r2SCAN gives the Ta-Rh compound TaRh2 (Immm) (at the lattice parameters of TaPt2) a ⟨dNN⟩ of 2.802 Å and a mean bond length between the Rh site and its 12 nearest neighbours of 2.821 Å.
PET-OMAD-S (machine-learned potential) gives the Zr-Fe-Ga-Sn compound Zr6FeGaSn (P-6) an atomic volume of 19.9 Å3/atom.
PBEsol gives Y2AsP (P4/mmm) a formation energy of -1.62 eV/atom.
mBEEF gives NiVO4 (nickel vanadium oxide) (P2/c) a calculated bandgap of 0.00 eV.
MACE-MPA-0 (machine-learned potential) gives KHgO (potassium mercury oxide) (C2/m) a formation energy of -0.81 eV/atom.
HSE06 gives the Rh-Co-Ni-Pt compound RhCoNi2Pt2 (Cm) a magnetization M of 0.97 Bohr magnetons per atom.
vdW-DF2 gives the Pt-Cu compound PtCu (Pm-3m) a DOS near EF (about ±0.2 eV) of 1.305 states/eV per atom and an average vF of 2.778 10⁵ m/s.
TM gives C18H12Cl4 (P-1) an electron band mass of 0.60 m₀.
rev-vdW-DF2 gives NbCrSe5 (niobium chromium selenide) (P2_1/m) a magnetization M of 0.38 Bohr magnetons per atom.
r2SCAN predicts that In4SbSe3 (I4/mmm) ((001) plane strained biaxially by +0.5%) has an atomic volume of 26.0 Å3/atom.
r2SCAN predicts that the Sc-Ni-Ga compound Sc5Ni4Ga (P4/mmm) has an atomic volume of 16.2 Å3/atom.
MACE-MPA-0 (machine-learned potential) gives the Zr-Cu-In-Ga compound Zr10Cu4InGa (Cmmm) (P = 5 GPa) an atomic volume of 18.5 Å3/atom.
PBEsol gives Ta3Nb4Co6 (R-3m) a formation energy of -0.24 eV/atom.
r2SCAN predicts that Mn2GeBr6 (C2/m) has a mh* (harmonic average over directions) of 1.140 m₀ and a largest single-site spin moment (m_max) of 4.509 Bohr magnetons.
PBEsol predicts that Ga2Al2NAs3 (Cm) has a formation energy of -0.38 eV/atom.
r2SCAN-L gives the V-Pd compound VPd3 (Pm-3m) ((001) plane strained biaxially by +0.5%) (remark: doubtful) an average vF of 2.515 10⁵ m/s.